First-principles data

elementary step RuO(acac)* → O* + Ru(acac)* over Ru(10-11), acac: acetylacetonate; RPBE//rev-vdW-DF2 (remark: this method puts whole depositions too far uphill; close to its periodic image, so may depend on the cell's size); ΔrE for separately adsorbed species: -0.36 eV